DFT results

[SevenNet-l3i5 (machine-learned potential)] trigonal Sn₂GeC₅ in P3m1, no. 156: lowest zone-center optical phonon frequency (negative if imaginary) = -525.8 cm⁻¹
[PET-OMAD-S (machine-learned potential)] trigonal YSc₅N₆ in P3̄m1, no. 164: lowest zone-center optical phonon frequency (negative if imaginary) = 103.6 cm⁻¹
[DFT-PBEsol] tetragonal ordered InP₀.₂As₀.₈ in I4̄, no. 82, (001) biaxial strain, ε = -1%: lowest zone-center optical phonon frequency (negative if imaginary) = 58.42 cm⁻¹
[PET-MAD-S 1.6 (machine-learned potential)] cubic SrTiO3 in Pm-3m, -2% uniaxial strain along [110]: lowest zone-center optical phonon frequency (negative if imaginary) = -98.09 cm⁻¹
[SevenNet-0 (machine-learned potential)] orthorhombic La₃TiAl₂O₉ in Cmmm, no. 65: lowest zone-center optical phonon frequency (negative if imaginary) = -59.98 cm⁻¹
[PET-OMAD-S (machine-learned potential)] orthorhombic GaInPSb in Pmm2, no. 25: lowest zone-center optical phonon frequency (negative if imaginary) = 56.40 cm⁻¹
[MACE-MPA-0 (machine-learned potential)] cubic BaSrHfTaO₆ in F4̄3m, no. 216: lowest zone-center optical phonon frequency (negative if imaginary) = -56.23 cm⁻¹
[GFN1-xTB (tight binding)] orthorhombic SnSi₂Ge₃ in C222, no. 21: lowest zone-center optical phonon frequency (negative if imaginary) = 44.50 cm⁻¹
[DFT-PBEsol] TiVCN in P4/mmm: lowest zone-center optical phonon frequency (negative if imaginary) = 258.5 cm⁻¹
[DFT-PBEsol] HfSiC2 in P63mc, +0.8% biaxial strain in the (0001) plane: lowest zone-center optical phonon frequency (negative if imaginary) = 50.01 cm⁻¹
[PET-OMat-S (machine-learned potential)] V4GeSi7 in C2: lowest zone-center optical phonon frequency (negative if imaginary) = 132.6 cm⁻¹
[MACE-MPA-0 (machine-learned potential)] monoclinic KBiZrTiO₆ in Cm, no. 8: lowest zone-center optical phonon frequency (negative if imaginary) = 78.35 cm⁻¹